DFT results

Calculations on Zn_Sn in free-standing monolayer 1T-SnSe2 with HSE (remark: not checked against measurements) yield a formation energy when neutral (from hcp Zn and α-Sn) of 0.96 eV. With rev-vdW-DF2, we obtain for the sublimation of solid Nb2Cl10 to gaseous Nb2Cl10 (molecular solid, C2/m, 3 f.u. per primitive cell) (remark: this method missed its lab check on differences between like compounds; probably too high, as the crystal has no thermal expansion or disorder) a ΔS_sub(298 K, 1 bar) of 209 J/(mol K). Calculations on polar orthorhombic (Pca21) Hf0.5Zr0.5O2 with Gd on 6.25% of the cation sites and compensating vacancies on 1.56% of the O sites ((001) film at -3% biaxial strain, one quasi-random Hf15Zr15Gd2O63 cell, single domain, axis 1 the long one and 3 along the polarization as counted from fluorite) with r2SCAN+rVV10 (remark: not checked against measurements; functionals disagree widely) yield a piezoelectric constant e33 of -0.82 C/m². With transition-state theory on optB88-vdW//r2SCAN+rVV10, we obtain for the reaction [CH3O3S]* + HfCp(NMe2)3 → NMe2* + [CH3O3S]Hf(C5H5)(NMe2)2* (HfCp(NMe2)3 = (cyclopentadienyl)tris(dimethylamido)hafnium) at a full inhibitor layer of methanesulfonic acid (bound by MeSO3H → CH3SO3* + ½ H2; 6.1 per nm²) on bare (110) face of tungsten (cell footprint 1.48 nm², gas pressure set to 10 Pa) (remark: not checked against measurements; from a constrained structure, not a true saddle; with estimated vibrations) a log10 of the rate constant from the adsorbed state in s⁻¹ at 250 °C of -79.9. With a mean-field microkinetic model on rev-vdW-DF2 (worse than guessing on published processes), we obtain for IrCl(CO)3 + O2 + H2 thermal ALD of Ir on an Ir(111) substrate, reactants dosed in the order listed (doses: 10 Pa for 2 s then 100 Pa for 10 s then 100 Pa for 10 s, with 5 s purges) (remark: this model missed its lab check; the model has no sink for the precursor's carbon, so any that stays limits growth; unlimited, CVD-like growth from an endless supply of gas) a net growth per cycle (GPC) of Ir at 300 °C of 46 atoms/nm². With HSE06 ΔSCF, we obtain for an Al atom (bonded to 4 O at 1.70 to 1.79 Å; 1.4 Å into the amorphous Al2O3 from the interface) in a stack of overlayer of Al2O3 on (001)-oriented In0.5Ga0.5As terminated by cations (remark: atoms' shifts narrowly missed their lab check; one small model of the interface; the alloy is an ordered stand-in; the frozen core made Al's shifts 12% off in test molecules) an Al 2p CLS vs. mean BE inside a-Al2O3 of -0.50 eV. With PBEsol ΔSCF on r2SCAN geometries, we obtain for a substitutional C impurity at the Si site paired with a H interstitial defect (C_Si–H_i) in β-Si3N4 (charge +1, atom: N with 1 H at 1.01 Å and 2 Si at 1.70 Å, 1.0 Å from the defect) (remark: such values missed their lab check) a N 1s XPS chemical shift vs. the equivalent site in the defect-free crystal of 0.30 eV and a N 1s BE shift referenced to the mean over N sites in the pristine host of 0.01 eV. With CCSD(T)//ωB97X-D3(BJ), we obtain for the gas-phase DEA reaction MoOBr3 + e⁻ → MoOBr2⁻ + Br (remark: not checked against measurements; some of this molecule's thresholds have a large triples correction) an Eth (thermochemical, 0 K) of 0.48 eV.